Simulation summary

r2SCAN gives an O atom (bonded to 3 Ga; 2.86 Å from the defect) at an O vacancy (charge 0; the missing O was bonded to 3 Ga; nearest metals Ga at 1.6 Å, Ga at 1.6 Å, Ga at 2.7 Å, Ga at 3.1 Å and Ga at 3.6 Å) in amorphous-phase Ga2O3 (remark: not checked against measurements; a learned potential made the glass; with the core hole its sign may differ) an initial-state ΔBE(O 1s) vs. the O mean in the defect-free film of 0.51 eV and an initial-state chemical shift of the O 1s XPS binding energy from the same atom's defect-free value of 0.12 eV. r2SCAN predicts that an O atom (neighbours Ga at 1.81 Å (which has 4 O), Ga at 1.95 Å (5 O), In at 2.22 Å (6 O); 2.66 Å from the defect) at an O vacancy (charge 0; the missing O was bonded to 1 In and 3 Ga; nearest metals Ga at 1.6 Å, Ga at 1.7 Å, Ga at 2.3 Å, In at 2.7 Å and Ga at 3.2 Å) in amorphous indium gallium oxide with an atomic In:Ga ratio of 1:2 (remark: not checked against measurements; a learned potential made the glass; with the core hole its sign may differ) has an initial-state ΔBE(O 1s) vs. the O mean in the defect-free film of 0.12 eV and an initial-state chemical shift of the O 1s XPS binding energy from the same atom's defect-free value of 0.31 eV. r2SCAN gives an O atom (bonded to 3 In and 1 Zn; 2.74 Å from the defect) at an O vacancy with one H 2.5 Å away (charge -1; as H on metal; the missing O was bonded to 2 In and 2 Zn; the metals nearest to the vacant site are In at 1.7 Å, Zn at 1.8 Å, In at 2.1 Å, Zn at 2.3 Å and Ga at 3.4 Å) in amorphous InGaZnO4 of low density (5.24 g/cm³) (remark: not checked against measurements; a learned potential made the glass; it may ionize in a larger cell; metals trap two of the electrons, and in HSE06 such forms are almost never as stable as charge +1; without the cell's charged background, about 0.2 eV higher per unit of positive charge; with the core hole its sign may differ) an initial-state ΔBE(O 1s) vs. the O mean in the defect-free film of -0.16 eV and an initial-state chemical shift of the O 1s XPS binding energy from the same atom's defect-free value of 0.00 eV. r2SCAN gives an O atom (bonded to 4 In; 3.74 Å from the defect) at interstitial H (charge -1; as a hydroxyl; nearest metals In at 2.5 Å, In at 2.6 Å, In at 2.7 Å, Ga at 2.8 Å and Ga at 3.1 Å) in amorphous indium gallium oxide with an atomic In:Ga ratio of 2:1 (remark: not checked against measurements; a learned potential made the glass; metals trap two of the electrons, and in HSE06 such forms are almost never as stable as charge +1; includes a lasting rearrangement of the glass; without the cell's charged background, about 0.2 eV higher per unit of positive charge; with the core hole its sign may differ) an initial-state ΔBE(O 1s) vs. the O mean in the defect-free film of 0.05 eV and an initial-state chemical shift of the O 1s XPS binding energy from the same atom's defect-free value of 0.13 eV. r2SCAN gives an O atom (bonded to 4 In; 3.07 Å from the defect) at an O vacancy holding one H (charge +1; as H on metal; the missing O was bonded to 2 In, 1 Ga and 1 Zn; nearest metals Ga at 1.8 Å, Zn at 2.3 Å, In at 2.6 Å, In at 2.9 Å and In at 3.1 Å) in amorphous In-Ga-Zn-O (In:Ga:Zn = 3:1:1) (remark: not checked against measurements; a learned potential made the glass; without the cell's charged background, about 0.2 eV higher per unit of positive charge; with the core hole its sign may differ) an initial-state ΔBE(O 1s) vs. the O mean in the defect-free film of 0.28 eV and an initial-state chemical shift of the O 1s XPS binding energy from the same atom's defect-free value of 0.17 eV.